First-principles data

We ran SCAN+rVV10 on aluminum tin sulfide (AlSnS2) in R-3m, No. 166 and found that its electronic DOS in a window of about ±0.2 eV centered on the Fermi energy is 0.166 states/eV per atom and its average band velocity magnitude at EF is 9.193 10⁵ m/s. We ran LDA on an Au-for-Ni substitution in Heusler LiNi2Ge in Fm-3m, No. 225 (1/16 substitution) and found that its electronic DOS in a window of about ±0.4 eV centered on the Fermi energy is 0.585 states/eV per atom.